r²SCAN gives BaPdTe in No. 198 a volume of 30.6 Å³ per atom.
r²SCAN+rVV10 gives K7NaSe3 in No. 186 a calculated band gap of 0.29 eV.
HSE predicts that RbCu3Se2 in P-3m1 has an energy of formation of -0.60 eV per atom.
phonons alone in r²SCAN, at 300 K predicts that Pt4Zn3Al in No. 139 has a mean free path of electrons at 300 K in r2SCAN of 34.7 nm.